Calculated properties

compound	symmetry	experiment	theory	result
α-ThSi2-type LaSi2	-	resistivity = 236 μΩ cm (293 K)	phonons alone in r2SCAN, at 300 K	electron MFP at room temperature (r²SCAN, incl. SOC correction if any) 7.1 nm; resistivity due to electron-phonon scattering at room temperature 22.61 μΩ·cm
RhPb2	I4/mcm	-	the Boltzmann equation for a metal (on r2SCAN's electron-phonon coupling, with PBEsol's spin-orbit correction)	electron MFP at room temperature (r²SCAN, incl. SOC correction if any) 4.0 nm; r2SCAN electron-phonon resistivity at room temperature, SOC-corrected where applicable 57.81 μΩ·cm; r2SCAN resistivity of a square wire of width 8 nm at room temperature, including any spin-orbit correction 71.9 μΩ·cm; Drude relaxation time at room temperature (r2SCAN, with any spin-orbit correction) 6.2 fs; maximum-to-minimum directional resistivity ratio 1.43; lowest principal resistivity ρ_min at room temperature (phonon scattering only) 52.00 μΩ·cm
Ti2ScN3	I4/mmm	-	phonons alone in r2SCAN, at 300 K	electron MFP at room temperature (r²SCAN, incl. SOC correction if any) 3.5 nm; r2SCAN electron-phonon resistivity at room temperature, SOC-corrected where applicable 29.21 μΩ·cm
Ir2NiTi	P4/mmm	-	the Boltzmann equation for a metal (on r2SCAN's electron-phonon coupling, with PBEsol's spin-orbit correction)	electron MFP at room temperature (r²SCAN, incl. SOC correction if any) 9.0 nm; r2SCAN electron-phonon resistivity at room temperature, SOC-corrected where applicable 12.96 μΩ·cm; r2SCAN resistivity of a square wire of width 8 nm at room temperature, including any spin-orbit correction 21.0 μΩ·cm; Drude relaxation time at room temperature (r2SCAN, with any spin-orbit correction) 15.3 fs; maximum-to-minimum directional resistivity ratio 1.69; lowest principal resistivity ρ_min at room temperature (phonon scattering only) 11.20 μΩ·cm
Al2Ga2Sr	I4/mmm	-	phonons alone in r2SCAN, at 300 K	electron MFP at room temperature (r²SCAN, incl. SOC correction if any) 9.1 nm; resistivity due to electron-phonon scattering at room temperature 25.64 μΩ·cm
SnPb2Au	I-42m	-	the Boltzmann equation for a metal (on r2SCAN's electron-phonon coupling, with PBEsol's spin-orbit correction)	electron MFP at room temperature (r²SCAN, incl. SOC correction if any) 2.1 nm; resistivity due to electron-phonon scattering at room temperature 127.76 μΩ·cm; r2SCAN resistivity of a square wire of width 8 nm at room temperature, including any spin-orbit correction 82.3 μΩ·cm; Drude relaxation time at room temperature (r2SCAN, with any spin-orbit correction) 3.2 fs; resistivity anisotropy ρ_max/ρ_min (r2SCAN, with any spin-orbit correction) 2.98; lowest principal value of ρe-ph at room temperature from r2SCAN with any correction for spin-orbit interaction 71.14 μΩ·cm
ErRh2B2C	I4/mmm	-	phonons alone in r2SCAN, at 300 K	electron MFP at room temperature (r²SCAN, incl. SOC correction if any) 7.6 nm; resistivity due to electron-phonon scattering at room temperature 19.41 μΩ·cm
AlCa2Si3	Imm2	-	phonons alone in r2SCAN, at 300 K	electron MFP at room temperature (r²SCAN, incl. SOC correction if any) 6.1 nm; resistivity due to electron-phonon scattering at room temperature 37.19 μΩ·cm